Simulation summary

Formula & Case & Theory & Remark & Result \\
\hline
Si-substituted perovskite SrZrO3 (1 Si on Zr sites per 8 formula units) & stress-free, space group R-3, pseudocubic axes a ≤ b ≤ c & PBEsol & the same calculation in PBEsol on the r2SCAN+rVV10 structure missed its lab check & optical dielectric constant ε_opt (E ∥ a) 4.63; ε_∞ along b 4.63; optical-frequency dielectric constant for E ∥ c 4.63 \\
clean AlN(10-10) slab & reaction PH3(g) → PH2* + H* (dissociative adsorption; PH2 goes to the Al atom and H to the N atom) at two top atoms that face each other across a trough (bare Al and bare N), 1.23 nm² cell & HSE06-D3(BJ)//r²SCAN+rVV10 & not checked against measurements & energy of adsorption of the unreacted species (exothermic taken as negative) -1.28 eV; E_rxn of the product vs. separated reactants -2.04 eV \\